MnRhCoZn (F-43m), neutral cobalt antisite on the zinc site, supercell size: 32 atoms
functional: r2SCAN
mean outward shift of the defect site's first shell of neighbours: -0.061 Å
largest shift of a host atom: 0.085 Å

Fe4Co3Ni3 (Pm), neutral Fe vacancy (next to 2 Co, 6 Fe and 4 Ni), 40-atom cell, from the pure elements
functional: PBEsol
remark: doubtful
defect formation energy: 2.0 eV

UFe4Sn2 (P4_2/mnm), (100) facet, thickness t = 7.1 Å
functional: PBEsol
surface energy: 1.2 J/m²

Ta3VSe10 (Pm)
functional: r²SCAN+rVV10
remark: doubtful: it includes the strain energy of another functional's geometry
energy of formation: -0.5 eV per atom

NiTa2F12 (P-1)
functional: rVV10
bulk modulus: 23 GPa

Hf4CoBi2 (C2/c), iridium substitutional on cobalt, on 1 of 4 sublattice sites
functional: HSE06
density of states within about 0.4 eV of the Fermi level: 0.480 states/eV per atom

MoTiTe4 (P-6m2), neutral Li interstitial, 24-atom cell, from the pure elements
functional: r²SCAN+rVV10
defect formation energy: -1.2 eV

Mg2BiPO6 (Cmcm), silicon substitutional on bismuth, on 1 of 4 sublattice sites
functional: HSE06
calculated widest gap near the Fermi level: 2.838 eV
calculated gap between filled and empty levels: 2.838 eV
net spin moment of the cell: 1 μB
largest spin moment on one atom: 0.180 μB

SrCaMnSe3 (Cmcm)
functional: optPBE-vdW
remark: not the ground state
largest spin moment on one atom: 4.116 μB

PdAgSb4 (P4/mmm)
functional: PBEsol+DMFT
largest lasting moment of a d shell in the paramagnet: 0.020 μB
largest instantaneous moment of a d shell: 0.729 μB
mass enhancement of the quasiparticles: 1.005

VCuAl (I4mm)
functional: LDA
density of states within about 0.4 eV of the Fermi level: 0.564 states/eV per atom

Ti2Pd2Sn (R-3m), (0001) facet, thickness t = 4.7 Å
functional: HSE06
net moment: 0.4 μB per atom

Mg2In6Ga (Immm)
functional: MACE-MPA-0 (machine-learned potential)
shear modulus (Hill average): 7.58 GPa
Young's modulus (Hill average): 21.39 GPa
highest zone-centre vibration of the computed cell: 159.6 cm⁻¹
Poisson's ratio (Hill average): 0.410
longitudinal speed of sound in a polycrystal: 2.875 km/s
transverse speed of sound in a polycrystal: 1.121 km/s

ilmenite-type ZnSiO3 (R-3), titanium substitutional on silicon, on 1 of 8 sublattice sites
functional: PBEsol+DMFT
largest lasting moment of a d shell in the paramagnet: 0.000 μB
largest instantaneous moment of a d shell: 1.161 μB

ordered Y2Co2In0.5Ga0.5 (P4/m)
functional: r2SCAN
remark: doubtful: it relaxed to a cell whose proportions differ from the given one's by over 8%
density of states within about 0.4 eV of the Fermi level: 0.771 states/eV per atom
spin polarisation near the Fermi level: -32.21 %
shear modulus (Hill average): 34.48 GPa
Young's modulus (Hill average): 89.29 GPa
highest zone-centre vibration of the computed cell: 243.2 cm⁻¹
largest spin moment on one atom: 1.511 μB

Ca2Au6Sb, (10-10) film, about 11 Å thick (on the ordered crystal's own axes), with Cu for the outermost Au
functional: HSE12s
density of states within about 0.2 eV of the Fermi level: 0.330 states/eV per atom

TlOCl, sheet
functional: WC
ionization potential: 7.5 eV

CaPtZn3 (Cmcm), (110) surface, 20.5 Å film
functional: r²SCAN+SOC
density of states within about 0.2 eV of the Fermi level: 0.377 states/eV per atom

MgV2Ir3 (P4/mmm)
functional: SevenNet-0 (machine-learned potential)
energy of formation: -0.5 eV per atom

YB2C2 (I4/mcm), (101) facet, thickness t = 8.5 Å
functional: TASK
density of states within about 0.2 eV of the Fermi level: 0.150 states/eV per atom

ordered Rb0.5Li0.5HCl2 (I222)
functional: PET-MAD-S 1.6 (machine-learned potential)
volume: 23 Å³ per atom

Zr6CuTe2 (P-62m), (10-10) facet, thickness t = 19.7 Å
functional: HSE06
remark: doubtful: it includes the strain energy of another functional's geometry
surface energy: 1.5 J/m²

CoSn4 (I4_1/acd), (110) facet, thickness t = 8.7 Å
functional: r2SCAN
density of states within about 0.2 eV of the Fermi level: 0.444 states/eV per atom

CaLaYAg (P4mm), (110) facet, thickness t = 5.1 Å
functional: PBEsol
work function: 2.9 eV